First-principles data

Compound  Space group  Method  Result
Mg₂InGa  P4/mmm  r2SCAN  In 5s projected DOS at the Fermi level (states/eV per In atom) 0.091; In 5p projected DOS at the Fermi level (states/eV per In atom) 0.42; Ga 4s projected DOS at the Fermi level (states/eV per Ga atom) 0.091; Ga 4p projected DOS at the Fermi level (states/eV per Ga atom) 0.46
HfPd  Pm-3m  r2SCAN  modulus of rigidity 28.5 GPa; Young's modulus E 80.9 GPa; Poisson's ratio 0.42; mass density 13.1 g/cm3; bulk modulus under hydrostatic loading 163 GPa; universal anisotropy index A^U 1.2
MnFePd₄Ga₂  P4/mmm  r2SCAN  minimum Fe–Pd interatomic distance 2.63 Å; minimum Pd–Ga interatomic distance 2.63 Å; minimum Mn–Pd interatomic distance 2.68 Å
Cr₅Ta₃N₄  P4mm  r2SCAN  degree of transport spin polarisation -11 %
LaPuO₂Te  I4mm  r2SCAN  m* of holes parallel to the (001) plane 9.3 m_0; c-axis hole mass mh,c 6.3 m_0
Nb₂RuB₂  P4/mbm  r2SCAN  distance between nearest boron atoms 1.88 Å; minimum Ru–B interatomic distance 2.36 Å; minimum Nb–B interatomic distance 2.45 Å
Sc3Cu3Ga8  Immm  r2SCAN  avg. Bader vol. (Sc) 11.9 Å^3; avg. Bader vol. (Cu) 14.2 Å^3; avg. Bader vol. (Ga) 18.1 Å^3
TbNiBC  P4/nmm  r2SCAN  absorption cross section per particle volume (C_abs/V) for a small sphere immersed in water, 400 to 700 nm 17 μm²/μm³; absorption cross section per particle volume (C_abs/V) for a small sphere immersed in water, 700 to 1350 nm 6.1 μm²/μm³
RaTi(BO3)2  R-3m  r2SCAN  m* of holes parallel to the (001) plane 1.2 m_0; c-axis hole mass mh,c 9.8 m_0
VAgAu6  P4/mmm  r2SCAN  EFG Vzz (V) 2.04 ×10²¹ V/m²; V quadrupolar asymmetry parameter ηQ 0.00; modulus of the vanadium nuclear quadrupole coupling e²Qq/h 2.56 MHz; maximum vanadium nuclear quadrupole resonance (NQR) frequency 0.549 MHz; EFG Vzz (Ag) 0.84 ×10²¹ V/m²; Ag quadrupolar asymmetry parameter ηQ 0.00
Y5Co2Au  I4/mcm  r2SCAN  net spin moment 0.00 μB/atom
CaNiPdAs₂  I-4m2  r2SCAN  dip position in the reflection spectrum 550 nm; reflectivity at the dip wavelength 43 %
RbKUBr6  P-31c  r²SCAN+U  EFG Vzz (Rb) 0.93 ×10²¹ V/m²; Rb quadrupolar asymmetry parameter ηQ 0.00; modulus of the rubidium nuclear quadrupole coupling e²Qq/h 2.99 MHz; maximum rubidium nuclear quadrupole resonance (NQR) frequency 1.50 MHz; EFG Vzz (K) 0.66 ×10²¹ V/m²; K quadrupolar asymmetry parameter ηQ 0.00
CsCeZnS₃  Cmcm  r²SCAN+rVV10 shifted to the HSE06 gap  long-wavelength refractive index 2.00; ε_inf 4.02; n at 589 nm 2.05; long-wavelength birefringence 0.094; refractive-index anisotropy at 589 nm 0.107; Abbe number Vd 29
Sr₂YPdO₆  Fm-3m  r2SCAN  saturation magnetisation μ_0M_s 0.084 T; spin polarisation at the Fermi level -90 %
Y5SnSe5  C2/m  r²SCAN+rVV10  centroid of the occupied Se 4p PDOS (EF = 0) -4.11 eV
Mg₂RhH₅  P4/nmm  r2SCAN  CBM effective mass 0.50 m_0
NaTlV₂Cl₈  R-3  r²SCAN+U+rVV10  net spin moment 0.33 μB/atom
CdBeSe2  P-4m2  r2SCAN  m* of holes parallel to the (001) plane 0.60 m_0; c-axis hole mass mh,c 0.75 m_0
LuAlO₃  R-3c  r2SCAN  m* of holes parallel to the (001) plane 3.3 m_0; c-axis hole mass mh,c 0.50 m_0
Er₂Ni₂In  P4/mbm  r2SCAN  ħω_p (intraband, unscreened) 3.93 eV; minimum unscreened plasma energy over polarizations 3.55 eV; lowest plasmon frequency 14.00 eV; LSPR quality factor −ε′/ε″ (λ = 633 nm) 0.21; solar absorptance αs (opaque) 38 %; luminous transmittance of a 10 nm thick film 26 %
Y₂Pt₄SnGe₃  P-4m2  r2SCAN  reflectance at 450 nm 41 %; reflectance at 550 nm 45 %; reflectance at 633 nm 55 %; reflectance at 650 nm 57 %
NaCrVSe4  Pm  r2SCAN  EFG Vzz (Na) -0.68 ×10²¹ V/m²; Na quadrupolar asymmetry parameter ηQ 0.10; modulus of the sodium nuclear quadrupole coupling e²Qq/h 1.71 MHz; maximum sodium nuclear quadrupole resonance (NQR) frequency 0.856 MHz; EFG Vzz (Cr) -0.70 ×10²¹ V/m²; Cr quadrupolar asymmetry parameter ηQ 0.67
Ra₂OI₂  Ibam  r²SCAN+rVV10  ΔHf -2.40 eV/atom